First-principles data

With DD-r²SCAN, we obtain for a vacancy of Zr in HfZrO4 in Pc (net spin 0 μB at charge -2 and 1 μB at charge -3, in a metastable form at charge -3) (remark: a lower electronic state was found; one charge is never the lowest (negative U); one vibration describes it poorly; from an extrapolated curve; such values missed their lab check) a Huang Rhys factor (charge -3, from the geometry of charge -2) of 96.

Calculations on interstitial Fe in α-quartz SiO2 in P3221 (net spin 3 μB at charge -1 and 2 μB at charge -2, in a metastable form at charge -2) with DFT-HSE06 (remark: one vibration describes it poorly; from an extrapolated curve; such values missed their lab check) yield a Huang Rhys factor (charge -2, from the geometry of charge -1) of 87.

Calculations on the complex formed by Fe in an interstitial position and H in an interstitial position (Fe_i–H_i) in Si (total magnetic moment 2 μB for q = +1 and 3 μB for q = 0, metastable configuration at q = 0) with DFT-r2SCAN (remark: one vibration describes it poorly; such values missed their lab check) yield a Huang Rhys factor (charge +1, from the geometry of charge 0) of 11, an effective phonon energy (charge +1, along the +1/0 configuration coordinate) of 51 meV and an effective phonon energy (charge 0, along the +1/0 configuration coordinate) of 27 meV.

With DFT-HSE06, we obtain for the complex formed by H in an interstitial position and N in an interstitial position (H_i–N_i) in monoclinic HfO2 (total magnetic moment 0 μB for q = +2 and 1 μB for q = +1, metastable configuration at q = +2) (remark: one charge is never the lowest (negative U); one vibration describes it poorly; from an extrapolated curve; such values missed their lab check) a Huang Rhys factor (charge +1, from the geometry of charge +2) of 150.

Calculations on a vacancy of Zr in monoclinic ZrO2 in P21/c (net spin 0 μB at charge -2 and 1 μB at charge -3, in a metastable form at charge -2) with DFT-r2SCAN (remark: one charge is never the lowest (negative U); one vibration describes it poorly; from an extrapolated curve; such values missed their lab check) yield a Huang Rhys factor (charge -2, from the geometry of charge -3) of 53 and a Huang Rhys factor (charge -3, from the geometry of charge -2) of 130.

With DD-r²SCAN, we obtain for a C substitutional on O (C_O) in β-Ga2O3 (O site with 3 Ga ligands, mean bond length 1.87 Å, net spin moment 1 μB when the charge is +5 and 0 μB when it is +4) (remark: it has rearranged away from the named sites; the same atoms are lower as another defect; an unsure charge correction; one vibration describes it poorly; such values missed their lab check) a Huang Rhys factor (charge +5, from the geometry of charge +4) of 62, an effective phonon energy (charge +5, along the +5/+4 configuration coordinate) of 21 meV, a Huang Rhys factor (charge +4, from the geometry of charge +5) of 89, an effective phonon energy (charge +4, along the +5/+4 configuration coordinate) of 24 meV and an emission width at 0 K (electron capture at charge +5) of 0.38 eV.

Calculations on a Ge substitutional on N (Ge_N) in beta-Si3N4 (N site in a shell of 3 Si, mean radius 1.73 Å, charge states +3 and +2 with net moments of 0 μB and 1 μB respectively, the +3 state being metastable) with DFT-HSE06 (remark: a lower electronic state was found; one charge is never the lowest (negative U); one vibration describes it poorly; such values missed their lab check) yield a Huang Rhys factor (charge +3, from the geometry of charge +2) of 31, an effective phonon energy (charge +3, along the +3/+2 configuration coordinate) of 37 meV, a Huang Rhys factor (charge +2, from the geometry of charge +3) of 43, an effective phonon energy (charge +2, along the +3/+2 configuration coordinate) of 37 meV and an emission width at 0 K (electron capture at charge +3) of 0.48 eV.

With DFT-r2SCAN, we obtain for Y on Si's site in zinc-blende SiGe in F-43m (an ordered alloy, net spin 0 μB at charge +1 and 1 μB at charge 0) (remark: one vibration describes it poorly; such values missed their lab check) a Huang Rhys factor (charge +1, from the geometry of charge 0) of 32, an effective phonon energy (charge +1, along the +1/0 configuration coordinate) of 9 meV, a Huang Rhys factor (charge 0, from the geometry of charge +1) of 20, an effective phonon energy (charge 0, along the +1/0 configuration coordinate) of 6 meV and an emission width at 0 K (electron capture at charge +1) of 0.04 eV.

With DFT-r2SCAN, we obtain for a vacancy of Si in Si2N2O in Cmc21 (net spin 0 μB at charge -2 and 1 μB at charge -3, in a metastable form at charge -3) (remark: a lower electronic state was found; one vibration describes it poorly; such values missed their lab check) a Huang Rhys factor (charge -2, from the geometry of charge -3) of 24, an effective phonon energy (charge -2, along the -2/-3 configuration coordinate) of 68 meV, a Huang Rhys factor (charge -3, from the geometry of charge -2) of 100 and an effective phonon energy (charge -3, along the -2/-3 configuration coordinate) of 32 meV.

With DD-r²SCAN, we obtain for interstitial Ir in α-Al2O3 in R-3c (net spin 0 μB at charge -1 and 1 μB at charge -2) (remark: the same atoms are lower as another defect; one vibration describes it poorly; from an extrapolated curve; such values missed their lab check) a Huang Rhys factor (charge -2, from the geometry of charge -1) of 81.

Calculations on interstitial B in 4H-SiC in P63mc (net spin 0 μB at charge +3 and 1 μB at charge +2, in a metastable form at charge +2) with DFT-HSE06 (remark: one vibration describes it poorly; from an extrapolated curve; such values missed their lab check) yield a Huang Rhys factor (charge +2, from the geometry of charge +3) of 25.

With DFT-HSE06, we obtain for a Ge substitutional on N (Ge_N) in AlN (total spin moment of 0 μB in the +5 charge state and 1 μB in the +4 charge state) (remark: one charge is never the lowest (negative U); an unsure charge correction; one vibration describes it poorly; such values missed their lab check) a Huang Rhys factor (charge +5, from the geometry of charge +4) of 57, an effective phonon energy (charge +5, along the +5/+4 configuration coordinate) of 30 meV, a Huang Rhys factor (charge +4, from the geometry of charge +5) of 67 and an effective phonon energy (charge +4, along the +5/+4 configuration coordinate) of 18 meV.

Calculations on an In vacancy defect (v_In) in CuAu-type In0.5Ga0.5As (total spin moment of 1 μB in the 0 charge state and 2 μB in the -1 charge state) with HISS (remark: one vibration describes it poorly; from an extrapolated curve; such values missed their lab check) yield a Huang Rhys factor (charge 0, from the geometry of charge -1) of 17.

With DFT-r2SCAN, we obtain for S on O's site in bixbyite In2O3 in Ia-3 (net spin 0 μB at charge +4 and 1 μB at charge +3, in a metastable form at charge +4) (remark: the same atoms are lower as another defect; one charge is never the lowest (negative U); one vibration describes it poorly; one charge would lose its carrier to a band; from an extrapolated curve; such values missed their lab check) a Huang Rhys factor (charge +4, from the geometry of charge +3) of 70 and a Huang Rhys factor (charge +3, from the geometry of charge +4) of 120.

With DD-r²SCAN, we obtain for the complex formed by an O substitutional on P and a Zn substitutional on Ga (O_P–Zn_Ga) in GaP (total spin moment of 0 μB in the 0 charge state and 1 μB in the -1 charge state) (remark: one charge is never the lowest (negative U); one vibration describes it poorly; such values missed their lab check) a Huang Rhys factor (charge 0, from the geometry of charge -1) of 34, an effective phonon energy (charge 0, along the 0/-1 configuration coordinate) of 22 meV, a Huang Rhys factor (charge -1, from the geometry of charge 0) of 8.9, an effective phonon energy (charge -1, along the 0/-1 configuration coordinate) of 17 meV and an emission width at 0 K (hole capture at charge -1) of 0.14 eV.

With DD-r²SCAN, we obtain for Rh in an interstitial position (Rh_i) in GaN (total spin moment of 2 μB in the +1 charge state and 1 μB in the 0 charge state) (remark: one vibration describes it poorly; such values missed their lab check) a Huang Rhys factor (charge +1, from the geometry of charge 0) of 36, an effective phonon energy (charge +1, along the +1/0 configuration coordinate) of 23 meV, an effective phonon energy (charge 0, along the +1/0 configuration coordinate) of 20 meV and an emission width at 0 K (hole capture at charge 0) of 0.30 eV.

Calculations on a Se substitutional on O (Se_O) in InGaZnO4 in P2/m, monoclinic (ordered-cation model, O site with local environment Ga×2, Zn×2, mean 2.03 Å, N↑ − N↓ equivalent to 0 μB at q = +2 and 1 μB at q = +1) with DFT-HSE06 (remark: one charge is never the lowest (negative U); one vibration describes it poorly; from an extrapolated curve; such values missed their lab check) yield a Huang Rhys factor (charge +1, from the geometry of charge +2) of 120.